Simulation summary

| Formula | Case | Theory | Remark | Principal ⁹¹Zr hyperfine value (smallest in size) [MHz] | Principal ⁹¹Zr hyperfine value (middle in size) [MHz] | Principal ⁹¹Zr hyperfine value (largest in size) [MHz] |
|---|---|---|---|---|---|---|
| monoclinic ZrO2 | defect pair of a Hf dopant on a Zr site and a Mg dopant on a Zr site, charge -1, spin 1/2, about C1 symmetry, nucleus: Zr with 7 O at 2.03 to 2.25 Å, 2.2 Å from the atom with the most spin | HSE06 | this charge is never the stable one; the isotropic part is numerically unsure by about 3 MHz; the isotropic part lacks core polarization | 10.4 | 10.9 | 12.7 |